DFT results

At the DFT (r2SCAN) level, a Mg-on-Ca substitution (Mg_Ca) in C1 Ca2 O6 Si1 [R32, no. 155] (on 1 of 8 sublattice sites) shows an energy of substitution of 1.4 eV.